First-principles data

formula  space group  system  theory  remark  result
Zr2CuAl5  No. 55  Hf substituting for Zr (Hf_Zr), sublattice concentration 1/8  GGA-PBEsol  -  DOS within ~0.4 eV of EF 0.271 states/eV per atom
MgHf2Ir3  No. 123  -  HSEsol  doubtful  DOS within ~0.2 eV of EF 0.292 states/eV per atom
Mg2Pd4AuBi  No. 166  (11-20) face, thickness t = 6.8 Å  r²SCAN+SOC  doubtful: it includes the strain energy of another functional's geometry  surface energy 0.9 J/m²
ordered Mg0.5Cd0.5Se  No. 26  Zn substituting for Cd (Zn_Cd), sublattice concentration 1/8  r²SCAN  -  computed largest eigenvalue gap in the neighborhood of the Fermi level 2.168 eV; computed gap between the highest occupied and lowest unoccupied levels 2.168 eV
Hf3STe5  No. 156  Sb substituting for Te (Sb_Te) (site 5 of 5), sublattice concentration 1/20  rVV10  -  ΔE_sub 1.3 eV
CdSnGe2O7  No. 74  Si substituting for Ge (Si_Ge) (site 1 of 2), sublattice concentration 1/8  HISS  -  computed largest eigenvalue gap in the neighborhood of the Fermi level 3.973 eV; computed gap between the highest occupied and lowest unoccupied levels 3.973 eV
RbAg3Se2  C2/m  -  HSE06  -  shortest interatomic distance d_min 2.609 Å
InGa3Al3Sb7  No. 44  -  r²SCAN  -  a-axis length 4.393 Å; lattice parameter b 4.396 Å; length of lattice vector c 43.46 Å